Simulation summary

methylated amorphous SiO2 with 2.8 × 10¹⁴ Si-CH3/cm² and 1.4 × 10¹⁴ OH/cm² (SiOCH model), RuO4 adsorbed on a full inhibitor layer of acetic acid (bound by AcOH + OH* → C2H3O2* + H2O; 0.7 per nm²), supercell area of 1.45 nm² by ωB97M-V//r2SCAN+rVV10 (remark: not checked against measurements; one patch of a glass that a learned potential made; the slab may have a lower form) => ΔE_ads for the molecularly adsorbed state (negative = stable) -0.60 eV